Q: What does SCAN+rVV10 give for the Cr-Fe-Ni compound CrFe2Ni5 (I4/mmm) (biaxial ε_∥ = -2%, (001) plane)?
A: The density of states within about 0.2 eV of the Fermi level is 0.854 states/eV per atom, the spin polarisation near the Fermi level is -2.97 % and the largest spin moment on one atom is 2.776 μB.

Task: estimate the DFT (LDA) result for the Ta-W-Mn compound Ta5WMn4 (P4/mmm) (under 6 GPa pressure).
Answer: density of states within about 0.2 eV of the Fermi level 0.521 states/eV per atom

Q: What does optPBE-vdW give for the Ti-Zn-Al compound TiZn2Al5 (C2/m) (+2% biaxial strain parallel to (010), zero out-of-plane strain)?
A: The density of states within about 0.2 eV of the Fermi level is 0.333 states/eV per atom.

Q: What does optB88-vdW give for the Ga-Sn compound Ga5Sn3 (P4/mmm)?
A: The density of states within about 0.2 eV of the Fermi level is 0.475 states/eV per atom.

Task: estimate the DFT-HSE06 result for the Ce-Gd-In compound CeGd2In3 (P4/mmm).
Answer: density of states within about 0.2 eV of the Fermi level 0.543 states/eV per atom, spin polarisation near the Fermi level 33.39 % and largest spin moment on one atom 7.371 μB

Q: What does BLYP give for Hf2PdN (Cmcm)?
A: The density of states within about 0.2 eV of the Fermi level is 0.669 states/eV per atom.

Task: estimate the BEEF-vdW result for VNi2Sn (P21/m).
Answer: density of states within about 0.2 eV of the Fermi level 0.731 states/eV per atom

Task: estimate the DFT-PBEsol result for the potassium sodium samarium chloride K2NaSmCl6 (Fm-3m).
Answer: density of states within about 0.2 eV of the Fermi level 1.111 states/eV per atom, spin polarisation near the Fermi level 100 % and largest spin moment on one atom 5.040 μB

Task: estimate the DFT (LDA) result for the Y-Mg-Al compound YMgAl4 (F-43m) (at the lattice parameters of CaMgAl4).
Answer: density of states within about 0.2 eV of the Fermi level 0.716 states/eV per atom

Task: estimate the DFT-r2SCAN result for the V-Rh compound VRh (Cmmm) (under uniaxial strain of -2.25% in the [010] direction).
Answer: density of states within about 0.2 eV of the Fermi level 0.658 states/eV per atom, mean Fermi velocity 2.967 10⁵ m/s, energy relative to the unstrained cell 5.726 meV/atom and uniaxial stress, positive in tension -5.760 GPa

Task: estimate the DFT-PBEsol result for MgIr2Si2 (Pmmn).
Answer: density of states within about 0.2 eV of the Fermi level 0.292 states/eV per atom

Task: estimate the rev-vdW-DF2 result for Pd2SnTe3Se3 (P3m1).
Answer: density of states within about 0.2 eV of the Fermi level 0.503 states/eV per atom

Q: What does vdW-DF give for Ga2Al2InN3As2 (Cm)?
A: The density of states within about 0.2 eV of the Fermi level is 0.042 states/eV per atom.

Q: What does SOGGA give for the scandium gallium antimonide Sc2GaSb (Cmcm) (under uniaxial strain of -3.6% in the [001] direction)?
A: The density of states within about 0.2 eV of the Fermi level is 0.521 states/eV per atom.

Q: What does DFT-PBEsol give for chromium(II) phosphide (P4/mbm)?
A: The density of states within about 0.2 eV of the Fermi level is 1.111 states/eV per atom, the spin polarisation near the Fermi level is 29.31 % and the largest spin moment on one atom is 1.058 μB.

Task: estimate the DFT-PBEsol result for the Co-Pt-Pd compound CoPt2Pd2 (I4/mmm) (under 15 GPa pressure).
Answer: density of states within about 0.2 eV of the Fermi level 1.276 states/eV per atom, spin polarisation near the Fermi level -9.47 %, largest spin moment on one atom 1.862 μB, magnetocrystalline anisotropy (positive for an easy axis) 0.787 meV/atom, magnetocrystalline anisotropy per volume (positive for an easy axis) 9.523 MJ/m³ and orbital moment of the most magnetic element 0.051 μB